We ran HSE06 on r2SCAN+rVV10 geometries on m-HfO2 (space group P21/c) with substitutional Al at 3.12% and Y at 3.12% of cation sites plus charge-compensating vacancies at 1.56% of O sites (stress-free, Hf30AlYO63 SQS supercell, one configuration) (remark: not checked against measurements) and found that its energy relative to the polar Pca21 phase is -62.8 meV per formula unit.
We ran DFT (PBEsol) on antipolar orthorhombic (Pbca) Hf0.5Zr0.5O2 with Ba on 3.12% of the cation sites and Ta on 6.25% of the cation sites (stress-free, one quasi-random Zr15Hf14Ta2BaO64 cell) (remark: not checked against measurements) and found that its energy relative to the polar Pca21 phase is -15.1 meV per formula unit.
We ran DFT (PBEsol) on HfO2:La,V (3.12 and 3.12 cat%, respectively) in the monoclinic P21/c phase (stress-free, Hf30LaVO64 SQS supercell, one configuration) (remark: not checked against measurements) and found that its energy relative to the polar Pca21 phase is -47.3 meV per formula unit.
We ran DFT-LDA on HfO2 in its antipolar Pbca polymorph with 12.5% of the cation sites occupied by La, 3.12% O vacancies for compensation and a layered dopant arrangement filling adjacent cation planes in turn normal to the polar phase's b direction (variable-cell relaxation to zero stress, Hf28La4O62 supercell) (remark: not checked against measurements) and found that its energy relative to the polar Pca21 phase is -12.3 meV per formula unit.
When P21/c Hf0.5Zr0.5O2 co-doped with 6.25% La on the cation sublattice and 3.12% H on the anion sublattice (stress-free, Hf15Zr15La2O62H2 SQS supercell, one configuration) is calculated with r2SCAN meta-GGA (remark: not checked against measurements), the energy relative to the polar Pca21 phase is -27.1 meV per formula unit.
When O-deficient Si-doped monoclinic Hf0.5Zr0.5O2 (P21/c), 6.25% of cations replaced by Si and 1.56% of O sites vacant without charge compensation (stress-free, Hf15Zr15Si2O63 SQS supercell, one configuration) is calculated with DFT (PBEsol) (remark: not checked against measurements), the energy relative to the polar Pca21 phase is -51.2 meV per formula unit.
We ran r2SCAN meta-GGA on monoclinic (P21/c) Hf0.5Zr0.5O2 with Y on 3.12% of the cation sites and P on 3.12% of the cation sites (stress-free, one quasi-random Hf15Zr15YPO64 cell) (remark: not checked against measurements) and found that its energy relative to the polar Pca21 phase is -39.7 meV per formula unit.
When antipolar orthorhombic (Pbca) HfO2 with N on 1.56% of the anion sites and H on 1.56% of the anion sites (variable-cell relaxation to zero stress, Hf32O62NH supercell) is calculated with HSE06 on r2SCAN+rVV10 geometries (remark: not checked against measurements), the energy relative to the polar Pca21 phase is -12.4 meV per formula unit.
When monoclinic Hf0.75Zr0.25O2, space group P21/c, doped with calcium (6.25% of cation sites) and containing 3.12% compensating oxygen vacancies (stress-free, Hf23Zr7Ca2O62 SQS supercell, one configuration) is calculated with HSE06 on r2SCAN+rVV10 geometries (remark: not checked against measurements), the energy relative to the polar Pca21 phase is -55.3 meV per formula unit.
We ran r2SCAN+rVV10 on HfO2:Si,Ti (3.12 and 3.12 cat%, respectively) in the monoclinic P21/c phase (stress-free, Hf30SiTiO64 SQS supercell, one configuration) (remark: not checked against measurements) and found that its energy relative to the polar Pca21 phase is -44.6 meV per formula unit.
When orthorhombic antipolar Hf0.75Zr0.25O2 (space group No. 61, Pbca) containing magnesium on 3.12% of its cation sites and charge-balancing oxygen vacancies on 1.56% of its O sites (stress-free, Hf23Zr8MgO63 SQS supercell, one configuration) is calculated with DFT (PBEsol) (remark: not checked against measurements), the energy relative to the polar Pca21 phase is -14.2 meV per formula unit.